Calculated properties

| Formula | Symmetry | System | Theory | Result |
|---|---|---|---|---|
| Ag16CdIn15Se16S15I | P1 | - | HSEsol | atomic volume 25.7 Å^3/atom |
| Ni2CuSi(213) | I4/mmm, #139 | NSP calculation | r2SCAN | work function 4.71 eV |